Computed values

| Crystal | Space group | Case | Functional | Volume [Å³/atom] |
|---|---|---|---|---|
| fergusonite LuNbO4 | C2/c | +4.5% biaxial strain in the (001) plane | MACE-MPA-0 (machine-learned potential) | 12 |
| In3Cs3As2 | R-3m | - | PET-MAD-S 1.6 (machine-learned potential) | 35 |
| In12Mn | Im-3 | - | PET-OMat-S (machine-learned potential) | 26 |
| AuNiAg2 | P4/mmm | at a pressure of 4.5 GPa | r²SCAN | 15 |